compound, space group, system, method, result
Ir₄Cu₂B₃, Amm2, -, r²SCAN, theoretical density 15.23 g/cm3; energy above the convex hull of competing phases 1 meV per atom; cohesive energy per atom 6.30 eV/atom; density of states at the Fermi energy 0.28 per eV per atom
La₂Ti₃O₉, Pmmm, -, r²SCAN, mean atomic volume 12.5 Å³/atom
IrPdB, Fdd2, -, r²SCAN, total magnetic moment per atom 0.00 Bohr magnetons per atom
TiMoN2, Pmmn, (001) surface, r²SCAN, adsorption energy E_ads of F at the r2SCAN level -1.631 eV
Ni₂Te, Cmcm, -, r²SCAN+rVV10, K0 44 GPa
LiNi3Ga4, Im-3m, -, r²SCAN, calculated energy band gap 0.00 eV
BaPdGe3, I4mm, (001) surface, r²SCAN, E_surf 0.89 J/m2
Ta₃B₂ (221), P4/mbm, -, r²SCAN, E_surf 3.52 J/m2